TiZnGa2 (#123) was studied in r2SCAN, where its ratio of the second-greatest to the greatest of the three principal plasma energies equals 0.94, its share of sunlight that a flat surface absorbs equals 47 %, its transmittance of daylight through a film 10 nm thick equals 17 %, its plasmonic quality −ε1/ε2 at 633 nm equals 0.00, its reflectance at 633 nm equals 50 % and its contrast of the reflectance between polarisations at 633 nm equals 3 points.
Ir2NbAl (#225) was studied in PBEsol, where its formation energy equals -0.49 eV per atom.
The (103) facet of Ti6ON2 (#58) was studied in r2SCAN, where its work function equals 3.08 eV.
Within r2SCAN+rVV10, the (021) facet of YSe5 (#63) is found to have a surface energy of 0.22 J/m².
Ga4As3P (#215) was studied in r2SCAN+rVV10, where its lattice thermal conductivity in its best direction at 300 K by the Boltzmann equation in r2SCAN equals 39.43 W/(m K).
Within r2SCAN+rVV10, BiSbTe3 (P2/m) is found to have a volume of 34.0 Å³ per atom.
Within r2SCAN, LiBa2Pd (P63/mmc) is found to have a resistivity at 300 K of a square wire 8 nm wide in r2SCAN, with any correction for spin-orbit coupling of 71.5 μΩ cm, a Drude lifetime of the electrons at 300 K in r2SCAN, with any correction for spin-orbit coupling of 7.4 fs, a phonon-limited resistivity at 77 K by Ziman's formula in r2SCAN, with any correction for spin-orbit coupling of 17.87 μΩ cm, a plasma energy in r2SCAN of 2.88 eV, a rise of the phonon-limited resistivity with temperature at 300 K in r2SCAN, with any correction for spin-orbit coupling of 0.344 % per K and a ratio of the highest to the lowest resistivity by direction in r2SCAN, with any correction for spin-orbit coupling of 1.40.
LaHfN2 (#166) was studied in r2SCAN, where its magnetic moment equals 0.00 μB per atom.
Zr4Co2N (Fd-3m) was studied in r2SCAN, where its spin polarisation of the current, negative for the minority spin equals 0.00 %, its lowest plasma frequency of any direction equals 1.04 eV, its highest plasma frequency of any direction equals 1.04 eV, its resistivity times mean free path equals 59.9 10⁻¹⁶ Ω m², its resistivity times mean free path, along the best axis equals 59.9 10⁻¹⁶ Ω m² and its resistivity times mean free path, along the worst axis equals 59.9 10⁻¹⁶ Ω m².
The (11-28) facet of BaGaGe (#194) was studied in r2SCAN, where its work function equals 3.10 eV.
The (116) facet of Nb6MoRu (#139) was studied in r2SCAN+rVV10, where its surface energy equals 3.04 J/m².
Within Boltzmann equation in r2SCAN+rVV10, Gd3InO6 (#148) (remark: without scattering by spins) is found to have a ratio of the best direction's lattice thermal conductivity to the worst's at 300 K by the Boltzmann equation in r2SCAN of 1.17, a lattice thermal conductivity in its worst direction at 300 K by the Boltzmann equation in r2SCAN of 10.20 W/(m K) and a mean lattice thermal conductivity in r2SCAN with dispersion forces at 300 K of 11.36 W/(m K).
Within r2SCAN, B2 WMo (Pm-3m) is found to have a formation energy of -0.01 eV per atom.
Within r2SCAN+rVV10, SrLa5Bi6 (#12) is found to have a bulk modulus of 49 GPa.
Pd2PtAg (#65) was studied in rev-vdW-DF2, where its formation energy equals -0.05 eV per atom.
Within r2SCAN, the (11-20) facet of Mg2SeS (#160) is found to have an ionization energy of 6.43 eV.